Calculated properties

| Formula | Case | Functional | Remark | ¹⁷O A_iso [MHz] | Anisotropic part b of the ¹⁷O hyperfine interaction (A∥ = a_iso + 2b) [MHz] | ¹⁷O CQ [MHz] | N↑ − N↓ in the atom's Voronoi cell [electrons] |
|---|---|---|---|---|---|---|---|
| monoclinic HfO2 | silicon–indium complex (Si_Hf–In_Hf), charge 0, spin 1/2, about C1 symmetry, nucleus: O with 1 Si at 1.73 Å and 1 Hf at 2.22 Å, with the most spin | PBEsol on HSE06 geometries | a lower, rearranged state exists | -45.6 | -72.7 | 7.54 | 0.460 |